Formula; Space group; Theory; Remark; Mixing enthalpy with respect to I4/mmm Cs2CaI4 and I4/mmm Cs2CaCl4 [meV atom⁻¹]
CaCs2I2Cl2; I4/mmm; PET-MAD-S 1.6 (machine-learned potential); doubtful: the cell and its end members may not have kept one structure; 77.73